[r2SCAN+rVV10] strontium mercury chloride SrHgCl₆ (P-1): minimum Cl–Cl interatomic distance = 2.16 angstrom, nearest-neighbour bond length d(Hg–Cl) = 2.36 angstrom, nearest-neighbour bond length d(Sr–Cl) = 2.82 angstrom
[r²SCAN] Nb-Ru-Ga compound NbRu₅Ga₄ (P4/mmm): nearest-neighbour bond length d(Ru–Ga) = 2.57 angstrom, nearest-neighbour bond length d(Nb–Ru) = 2.66 angstrom
[r2SCAN+rVV10] C5H8N2S (Cmcm): nearest-neighbour bond length d(C–H) = 1.08 angstrom, nearest-neighbour bond length d(C–N) = 1.36 angstrom, nearest-neighbour bond length d(C–S) = 1.68 angstrom
[r2SCAN+rVV10] C₁₀H₈BrN₃O₂ (P-1): nearest-neighbour bond length d(C–H) = 1.08 angstrom, nearest-neighbour bond length d(O–N) = 1.24 angstrom, nearest-neighbour bond length d(C–N) = 1.31 angstrom, minimum C–C interatomic distance = 1.39 angstrom, nearest-neighbour bond length d(C–Br) = 1.85 angstrom
[r²SCAN] Ti-Ni-Sn compound TiNi₁₅Sn₄ (P4/mmm): minimum Ni–Ni interatomic distance = 2.51 angstrom, nearest-neighbour bond length d(Ti–Ni) = 2.51 angstrom, nearest-neighbour bond length d(Ni–Sn) = 2.60 angstrom
[r²SCAN] Hf-Ta-Mn compound HfTaMn₄ (P-3m1): minimum Mn–Mn interatomic distance = 2.46 angstrom, nearest-neighbour bond length d(Ta–Mn) = 2.89 angstrom, nearest-neighbour bond length d(Hf–Mn) = 2.93 angstrom
[r²SCAN] CaLaAg4Si4 (P4/mmm): minimum Si–Si interatomic distance = 2.30 angstrom, nearest-neighbour bond length d(Ag–Si) = 2.59 angstrom, nearest-neighbour bond length d(Ca–Si) = 3.24 angstrom, nearest-neighbour bond length d(La–Si) = 3.24 angstrom
[r2SCAN+U] francium potassium vanadium fluoride Fr₂KV₃F₁₂ (R-3): nearest-neighbour bond length d(V–F) = 1.88 angstrom, nearest-neighbour bond length d(K–F) = 2.64 angstrom, nearest-neighbour bond length d(Fr–F) = 3.05 angstrom
[r²SCAN] ytterbium cobalt hydride YbCoH₄ (Cmcm): nearest-neighbour bond length d(Co–H) = 1.60 angstrom, nearest-neighbour bond length d(Yb–H) = 2.26 angstrom
[r²SCAN] La₂GeNbN₅ (Cmc2₁): nearest-neighbour bond length d(Ge–N) = 1.84 angstrom, nearest-neighbour bond length d(Nb–N) = 1.86 angstrom, nearest-neighbour bond length d(La–N) = 2.46 angstrom
[r²SCAN] bismuth chromium sulfide BiCrS₂ (P2/c): nearest-neighbour bond length d(Cr–S) = 2.40 angstrom, nearest-neighbour bond length d(Bi–S) = 2.81 angstrom
[r2SCAN+rVV10] KBr·H₂O (Pmma): nearest-neighbour bond length d(O–H) = 0.98 angstrom, nearest-neighbour bond length d(H–Br) = 2.36 angstrom, nearest-neighbour bond length d(K–O) = 2.73 angstrom
[r²SCAN] Lu2MgGe2 (P4/mbm): minimum Ge–Ge interatomic distance = 2.51 angstrom, nearest-neighbour bond length d(Mg–Ge) = 2.81 angstrom, nearest-neighbour bond length d(Lu–Ge) = 2.87 angstrom
[r²SCAN] Y-Fe-Co compound YFeCo₂ (R-3m): nearest-neighbour bond length d(Fe–Co) = 2.42 angstrom, nearest-neighbour bond length d(Y–Co) = 2.94 angstrom, nearest-neighbour bond length d(Y–Fe) = 2.96 angstrom
[r²SCAN] Ba-In compound Ba₂In (I4/mmm): nearest-neighbour bond length d(Ba–In) = 3.64 angstrom
[r2SCAN+rVV10] NH4ZrF5·H2O (P21/c): nearest-neighbour bond length d(H–O) = 0.98 angstrom, nearest-neighbour bond length d(N–H) = 1.02 angstrom, nearest-neighbour bond length d(H–F) = 1.60 angstrom, nearest-neighbour bond length d(Zr–F) = 2.03 angstrom